Simulation summary

Task: estimate the derived from displacements and Berry phases for the dielectric response (r²SCAN+U) result for Mn2Ti3O8 (C2/m).
Answer: lowest polar vibration 141 cm⁻¹

Task: estimate the derived from displacements and Berry phases for the dielectric response (r²SCAN) result for RuLa2LiO6 (P21/c).
Answer: lowest polar vibration 75 cm⁻¹

Q: What does derived from displacements and Berry phases for the dielectric response (r²SCAN) give for NbMnLaSrO6 (Pc)?
A: The lowest polar vibration is 82 cm⁻¹.

Task: estimate the derived from displacements and Berry phases for the dielectric response (r²SCAN) result for NiBa3O4 (R3c).
Answer: lowest polar vibration 67 cm⁻¹

Q: What does derived from displacements and Berry phases for the dielectric response (r²SCAN+U) give for CuNiV4O12 (P-1)?
A: The lowest polar vibration is 80 cm⁻¹.

Q: What does derived from displacements and Berry phases for the dielectric response (r²SCAN+U+rVV10) give for W4Gd2O15 (P-1)?
A: The lowest polar vibration is 79 cm⁻¹.

Q: What does derived from displacements and Berry phases for the dielectric response (r²SCAN) give for ScCrTeO6 (P-31c)?
A: The lowest polar vibration is 205 cm⁻¹.

Task: estimate the derived from displacements and Berry phases for the dielectric response (r²SCAN+rVV10) result for FeGd3O6 (Cmc21).
Answer: lowest polar vibration 112 cm⁻¹

Q: What does derived from displacements and Berry phases for the dielectric response (r²SCAN+U) give for VNb2Mg2O8 (C2/c)?
A: The lowest polar vibration is 107 cm⁻¹.

Q: What does derived from displacements and Berry phases for the dielectric response (r²SCAN) give for FeNd3O6 (Cmc21)?
A: The lowest polar vibration is 111 cm⁻¹.

Task: estimate the derived from displacements and Berry phases for the dielectric response (r²SCAN) result for gadolinium indate (P63cm).
Answer: lowest polar vibration 115 cm⁻¹

Q: What does derived from displacements and Berry phases for the dielectric response (r²SCAN) give for Zn3Mn9O16 (P-4m2)?
A: The lowest polar vibration is 125 cm⁻¹.

Q: What does derived from displacements and Berry phases for the dielectric response (r²SCAN+U) give for Mn2HgCuO6 (C2/m)?
A: The lowest polar vibration is 96 cm⁻¹.

Task: estimate the derived from displacements and Berry phases for the dielectric response (r²SCAN+U) result for Mn5Sr5O13 (P4/m).
Answer: lowest polar vibration 94 cm⁻¹

Task: estimate the derived from displacements and Berry phases for the dielectric response (r²SCAN+U) result for MnAsO4 (P21/c).
Answer: lowest polar vibration 93 cm⁻¹

Task: estimate the derived from displacements and Berry phases for the dielectric response (r²SCAN) result for Ba2CuAs2O8 (C2/m).
Answer: lowest polar vibration 105 cm⁻¹

Task: estimate the derived from displacements and Berry phases for the dielectric response (r²SCAN+U+rVV10) result for MoO(PO4) (P4/n).
Answer: lowest polar vibration 220 cm⁻¹

Task: estimate the derived from displacements and Berry phases for the dielectric response (r²SCAN) result for VSc3O6 (R-3).
Answer: lowest polar vibration 300 cm⁻¹

Q: What does derived from displacements and Berry phases for the dielectric response (r²SCAN+U) give for V4Mn5O12 (C2/c)?
A: The lowest polar vibration is 168 cm⁻¹.

Q: What does derived from displacements and Berry phases for the dielectric response (r²SCAN+U+rVV10) give for Ge2MoO6 (C2/c)?
A: The lowest polar vibration is 119 cm⁻¹.

Q: What does derived from displacements and Berry phases for the dielectric response (r²SCAN+U) give for VLuO3 perovskite?
A: The lowest polar vibration is 105 cm⁻¹.